{"compound": "MgO", "space_group": "Fm-3m", "system": "in shear on (111) along [-1-12], other stresses relaxed", "method": "r2SCAN", "remark": "past the first instability in r2SCAN", "distance between the Mg-O neighbours that the load stretches most (at 17.5% shear strain) [Å]": 2.327, "distance between the Mg-O neighbours that the load stretches most (at 21% shear strain) [Å]": 2.381, "distance between the Mg-O neighbours that the load stretches most (at 24.5% shear strain) [Å]": 2.436, "distance between the Mg-O neighbours that the load stretches most (at 28% shear strain) [Å]": 2.492, "distance between the Mg-O neighbours that the load stretches most (at 31.5% shear strain) [Å]": 2.550, "distance between the Mg-O neighbours that the load stretches most (at 35% shear strain) [Å]": 2.610}